{"formula": "Ge3LaV", "sg": "P6_3/mmc", "case": "Ba_La defect, 1 in 6", "xc": "PBEsol", "density of states N(E) averaged over approximately EF ± 0.4 eV [states/eV per atom]": 0.432}
{"formula": "ordered GeTe0.25Se0.75", "sg": "R3m", "case": "P_Te defect, 1 in 4", "xc": "PBEsol", "calculated occupied-unoccupied gap [eV]": 0.000}
{"formula": "TaW(100) surface", "sg": "Cmmm", "case": "9.6 Å film", "xc": "r2SCAN", "density of states N(E) averaged over approximately EF ± 0.2 eV [states/eV per atom]": 1.143}
{"formula": "Ga5AlSb6", "sg": "P3m1", "case": "neutral Sb vacancy (site 5 of 6), 36-atom cell, from the pure elements", "xc": "PBEsol", "defect formation energy [eV]": 2.82}
{"formula": "ordered In0.8Al0.2As0.4Sb0.6(11-20) surface", "sg": "R3m", "case": "4.5 Å film", "xc": "PBE", "calculated minimum direct band gap [eV]": 1.495}
{"formula": "NbScSi2Te8", "sg": "Cm", "xc": "PBEsol", "mean interatomic distance between silicon and its 4 nearest neighbouring atoms [angstrom]": 2.643}
{"formula": "Ge2MoSi2Ti(100) surface", "sg": "C2", "case": "4.2 Å film", "xc": "r2SCAN", "density of states N(E) averaged over approximately EF ± 0.2 eV [states/eV per atom]": 0.440}
{"formula": "CoMoNiSi3(11-20) surface", "sg": "R3m", "case": "7.5 Å film", "xc": "PBEsol", "work function Φ [eV]": 4.72}
{"formula": "ordered Ba0.5Sr0.5Ti0.5Hf0.5O3(100) surface", "sg": "I-4", "case": "8.5 Å film", "xc": "MACE-MPA-0 (machine-learned potential)", "surface energy σ [J/m²]": 1.06}
{"formula": "GeSeSn2Te2", "sg": "P3m1", "case": "S_Te defect (6-fold site), 1 in 8", "xc": "PBEsol", "substitution energy E_sub [eV]": -0.28}
{"formula": "spinel CdGa2O4", "sg": "Fd-3m", "case": "neutral Cd-on-Ga antisite, 28-atom cell, from the pure elements", "xc": "PBEsol", "remark": "doubtful", "defect formation energy [eV]": 3.83}
{"formula": "wurtzite carborundum(11-20) surface", "case": "12.3 Å film, hydrogen-capped", "xc": "PBEsol", "electron affinity χ [eV]": 2.49}